First-principles data

ωB97M-V//ωB97X-D3(BJ) run on gas-phase dissociation AlEt2Cl⁺ → AlEtCl + C2H5⁺ (remark: not checked against measurements) finished: dissociation energy at 0 K = 2.55 eV
CCSD(T)//ωB97X-D3(BJ) run on gaseous PtI3, name: platinum triiodide (remark: not checked against measurements; includes a large, rough spin-orbit shift; probably a little low, as the bonds to iodine come out too short) finished: anion vertical electron detachment energy (VEDE) = 3.88 eV
LAK + Boltzmann transport with a constant relaxation time run on PtSbSe (P213), r2SCAN structure (remark: the same calculation in r2SCAN missed its lab check on Hall coefficients for a constant mean free path; the mean Hall coefficient's sign depends on the scattering that is assumed) finished: ordinary RH (295 K, B → 0) = -7.31 ×10⁻¹⁰ m³/C
transition-state theory on r2SCAN+rVV10 run on bare W(110) surface, reaction AlMe3 → AlMe2* + Me* (AlMe3 = trimethylaluminium) at a full inhibitor layer of aniline (bound by aniline → C6H6N* + ½ H2; 2.0 per nm²), 1.48 nm² supercell, gas pressure 10 Pa (remark: not checked against measurements; the product can fall back, so it assumes a further step that takes 1 s; with estimated vibrations) finished: common logarithm of the net per-site reaction rate in s⁻¹ at 150 °C, competition from other reactions ignored = 4.5, common logarithm of the net per-site reaction rate in s⁻¹ at 250 °C, competition from other reactions ignored = 2.6, common logarithm of the net per-site reaction rate in s⁻¹ at 350 °C, competition from other reactions ignored = -0.2